Computed values

## SrPdRuGe₂ in I4̄m2
r²SCAN results
volume: 19.4 Å³ per atom

## TaMo₂WS₈ in Imm2
rev-vdW-DF2 results
volume: 18.2 Å³ per atom